Simulation summary

When ZrTi3O8 (Cmmm) is calculated with r2SCAN+rVV10 (remark: doubtful: it includes the strain energy of another functional's geometry), the formation energy is -3.47 eV per atom.
We ran GGA-PBE on LaSO (Cmce) (remark: doubtful: it includes the strain energy of another functional's geometry) and found that its formation energy is -2.61 eV per atom.
When NaBiSe2 (Fd-3m) is calculated with GGA-PBEsol (remark: doubtful: it includes the strain energy of another functional's geometry), the formation energy is -0.71 eV per atom.
We ran PBE+D3(BJ) on Bi2Sb2S3Te3 (Cm) and found that its formation energy is -0.24 eV per atom.
When Hf3TiAuZn (Cm) is calculated with PET-OMat-S (machine-learned potential), the formation energy is -0.30 eV per atom.
When YMnAl (P4/nmm) is calculated with LDA (remark: doubtful: it includes the strain energy of another functional's geometry), the formation energy is -0.11 eV per atom.
We ran GGA-PBEsol on Al2B2PN3 (Pm) and found that its formation energy is -0.57 eV per atom.
We ran GGA-PBEsol on YAl4N5 (C2/m) and found that its formation energy is -1.34 eV per atom.
When In2CTe (R3m) is calculated with PET-MAD-S 1.6 (machine-learned potential), the formation energy is 0.34 eV per atom.
Experimentally, FeB (Pnma) has a formation enthalpy of -71.13 kJ/mol (298 K). We ran PET-OMat-S (machine-learned potential) on beta-FeB and found that its formation energy is -0.37 eV per atom.
When MnFeNi (P3m1) is calculated with r²SCAN, the formation energy is 0.45 eV per atom.
We ran MACE-MPA-0+D3(BJ) (machine-learned potential) on PbCdSSe (R3m) and found that its formation energy is -0.59 eV per atom.
When ZnGeCSe (R3m) is calculated with vdW-DF2 (remark: doubtful: it includes the strain energy of another functional's geometry), the formation energy is 0.26 eV per atom.
When beta-TaNO (P21/c) is calculated with MACE-MPA-0 (machine-learned potential), the formation energy is -2.05 eV per atom.
When FeNiI4 (P21/m) is calculated with r²SCAN (remark: doubtful: it includes the strain energy of another functional's geometry), the formation energy is -0.46 eV per atom.
When ScGe2InTe5 (P3m1) is calculated with LDA, the formation energy is -0.44 eV per atom.
We ran PET-OMat-S (machine-learned potential) on Zr2TiPtSi4 (Pm) and found that its formation energy is -0.65 eV per atom.
We ran r2SCAN+rVV10 on Hf2Ti2NbN5 (Imm2) (remark: doubtful: it includes the strain energy of another functional's geometry) and found that its formation energy is -1.86 eV per atom.
When a 2D form of Zr2Sn2S5Se3 is calculated with GGA-PBE (remark: doubtful: it includes the strain energy of another functional's geometry), the formation energy is -0.87 eV per atom.
We ran revTPSS on Pd3Pt2NiSi2Ge (Pm) (remark: doubtful: it includes the strain energy of another functional's geometry) and found that its formation energy is -0.67 eV per atom.
When parkerite-type Pd3Bi2Se2 is calculated with PW91 (remark: doubtful: it includes the strain energy of another functional's geometry), the formation energy is -0.36 eV per atom.
We ran LDA on TiCrP (P-62m) (remark: doubtful: it includes the strain energy of another functional's geometry) and found that its formation energy is -1.07 eV per atom.
When Cd2HgZn2Se3S2 (Cm) is calculated with PET-OMAD-S (machine-learned potential), the formation energy is -0.56 eV per atom.
We ran PET-OMAD-S+D3(BJ) (machine-learned potential) on a 2D form of gamma-InSe (1-layer) and found that its formation energy is -0.32 eV per atom.
When Co4HfZrSi4 (Cmmm) is calculated with MS2 (remark: doubtful: it includes the strain energy of another functional's geometry), the formation energy is -0.70 eV per atom.
When Pt3Pd3GeSi2 (Amm2) is calculated with PET-MAD-S 1.6 (machine-learned potential), the formation energy is -0.59 eV per atom.
When PtAu3Bi2Sn2 (P3m1) is calculated with PET-MAD-S 1.6 (machine-learned potential), the formation energy is -0.15 eV per atom.
We ran PBE+D3(BJ) on Al2CTe (R3m) (remark: doubtful: it includes the strain energy of another functional's geometry) and found that its formation energy is 0.06 eV per atom.
When PdPt3Hg2Te6 (P-3m1) is calculated with PW91, the formation energy is -0.26 eV per atom.
We ran LDA on B2 TaW (remark: doubtful: it includes the strain energy of another functional's geometry) and found that its formation energy is -0.07 eV per atom.
When Pd3PtGe2Si2 (Pm) is calculated with GGA-PBEsol (remark: doubtful: it includes the strain energy of another functional's geometry), the formation energy is -0.53 eV per atom.
We ran GGA-PBE on Ru2GeSi (P21) (remark: doubtful: it includes the strain energy of another functional's geometry) and found that its formation energy is -0.38 eV per atom.